wurtzite ZnO with Cd on 25% of the cation sites, (0001) film at -3% biaxial strain, one quasi-random Zn36Cd12O48 cell by r2SCAN+rVV10 → effective CN of Zn 4.0, mean bond length around Zn 1.956 Å, effective CN of Cd 4.0, mean bond length around Cd 2.160 Å, effective CN of O 3.8, mean bond length around O 1.987 Å
polar orthorhombic (Pca21) Hf0.5Zr0.5O2 with Zn on 3.12% of the cation sites and compensating vacancies on 1.56% of the O sites, clamped to the polar phase's (111) plane at -2% biaxial strain, in its own lowest orientation, one quasi-random Zr16Hf15ZnO63 cell by r2SCAN+rVV10 → effective CN of Zn 4.9, mean bond length around Zn 2.064 Å, effective CN of Hf 6.7, mean bond length around Hf 2.114 Å, effective CN of Zr 6.7, mean bond length around Zr 2.131 Å